formula & case & functional & remark & minimum O–Hf bond length [Å] & longest O–Hf bond length [Å] & bond length between surface O and adsorbate B [Å] \\
\hline
bare monoclinic HfO2(001) & surface O atom (bonded to 2 Hf, and to B of the adsorbate; 0.1 Å below the adsorbate-free surface's top heavy atom; one of 2 alike) beside reacted BCl3 (split into BCl2 (on Hf and O) and Cl (on Hf)), coverage 0.95 per nm² & r2SCAN+rVV10 & the surface is metastable, as it has a lower form; other products may be lower & 2.17 & 2.22 & 1.40 \\